Computed values

We ran r2SCAN ΔSCF on r2SCAN+rVV10 geometries on a surface Cu atom (bonded to H and 8 Cu; level with the adsorbate-free surface's top heavy atom) beside reacted SiH3(NiPr2) (split into C6H16NSi (on Cu) and H (on Cu)) on clean Cu(100) (adsorbate coverage of 0.99 per nm²) (remark: its lab check passed, but had no case like this; other products may be lower) and found that its Cu 2p3/2 binding energy (referenced to the Fermi level, calibrated to one measured line) is 932.67 eV, its Cu 2p3/2 BE shift from the substrate signal is -0.13 eV, its ΔBE_initial(Cu 2p3/2) vs. substrate peak is -0.19 eV and its Cu 2p3/2 core-level shift from the substrate line (final-state part only) is 0.06 eV.